First-principles data

bare Mo(110), Hf atom (bonded to 4 O, and to Mo of the surface) of intact adsorbed Hf(OMe)4, coverage 0.89 per nm² | r2SCAN ΔSCF on r2SCAN+rVV10 geometries (remark: not checked against measurements; less sure for a transition metal in a compound) | core-level Hf 4f7/2 binding-energy shift (relative to Hf bonded to 4 O in gaseous Hf(OMe)4, after adding the adsorbate-free surface's work function) -1.73 eV | initial-state part of the Hf 4f7/2 shift (relative to Hf bonded to 4 O in gaseous Hf(OMe)4, after adding the adsorbate-free surface's work function) 1.31 eV | final-state (screening) part of the Hf 4f7/2 shift (relative to Hf bonded to 4 O in gaseous Hf(OMe)4, after adding the adsorbate-free surface's work function) -3.04 eV
unpassivated a-HfO₂ slab without adsorbates, reaction SiMe3(NMe2) → SiMe3* + NMe2* (SiMe3(NMe2) = (dimethylamino)trimethylsilane), 1.19 nm² cell | r2SCAN+rVV10 (remark: one patch of a glass that a learned potential made) | dTS(Si–O) of the bond formed in the reaction 1.78 Å | dTS(N–Hf) of the bond formed in the reaction 2.21 Å | dTS(Si–N) of the bond cleaved in the reaction 2.30 Å | lower bound on the imaginary frequency of the transition state 85 cm⁻¹ | ZPE correction to the transition-state energy, relative to the separated reactants 0.09 eV
amorphous InGaZnO₄ cooled from the melt at 3 K/ps, O atom (neighbours Ga at 1.87 Å (which has 4 O), Zn at 2.00 Å (4 O), Zn at 2.13 Å (4 O), In at 2.22 Å (6 O); 2.42 Å from the defect) at interstitial H (charge -1; as H on metal; nearest metals Zn at 1.7 Å, Zn at 1.9 Å, In at 2.2 Å, Ga at 2.7 Å and Ga at 3.1 Å) | DFT (r2SCAN) (remark: such values missed their lab check; a learned potential made the glass; usually not the lowest form at this charge; includes a lasting rearrangement of the glass) | ¹⁷O quadrupole coupling constant (C_Q) -3.37 MHz | asymmetry parameter η of the electric field gradient tensor 0.79
C at the (101̄3)[12̄10] symmetric tilt boundary in hexagonal close-packed Ru, interstitial, 2.25 solute atoms per nm² | DFT (r2SCAN) | d_min(C-Ru) 2.10 Å | C solute Bader net charge -0.88 e | grain boundary expansion relative to the clean boundary, measured along the boundary normal 0.07 Å
α-cristobalite SiO2(101) with 4.9 single silanols per nm², reaction O-HfI3* + H2S → O-HfI2(SH)* + HI (co-reactant's ligand exchange; following O-H* + HfI4 → O-HfI3* + HI; the grafted Hf is bonded to one O and one OH of the surface), 1.63 nm² cell | r2SCAN+rVV10 | Bader charge of reacting Hf (TS) 2.36 e | Bader charge of reacting I (TS) -0.55 e | Bader charge of reacting S (TS) -0.30 e | Bader charge of reacting H (TS) 0.19 e
reaction MoOCl4* + SiCl3* → MoOCl3* + SiCl4* on Si-terminated hexagonal MoSi2(10-11) | RPBE//rev-vdW-DF2 (remark: this method puts whole depositions too far uphill) | reaction energy at infinite separation of the adsorbed species -0.45 eV
regular Hf-O bond near the a-HfO₂/a-InGa₃Zn₂O₈ interface, 3.0 Å into the amorphous HfO2 from interface 1, total charge 0, reaction: Hf-O + H2O → Hf-OH + H-O | RPBE (remark: one path at one site in one model; a route with other bond changes is lower; may include a change elsewhere in the stack; not checked against measurements) | saddle-point energy relative to the neutral site and H₂O at infinite separation 2.49 eV
α-Al₂O₃, N dopant on an O site (N_O) | DD-RSH-CAM (remark: an unsure finite-size correction; the host's gap may be too wide; this method missed its lab check) | ε(+5/+4) − Ev 2.30 eV | Ec − ε(+5/+4) 7.68 eV